Calculated properties

compound  symmetry  functional  total magnetic moment per atom [μB/atom]
cubic Al4Co3Pt  Im-3m  WC  0.17